Ca on Hf's site next to interstitial Cu in monoclinic HfO2 (P21/c) (charge 0, spin 1/2, about C1 symmetry, nucleus: Hf with 7 O at 2.00 to 2.27 Å, 3.74 Å from the atom with the most spin) was studied in PBEsol on HSE06 geometries, where its local spin population from Voronoi analysis equals 0.004 electrons.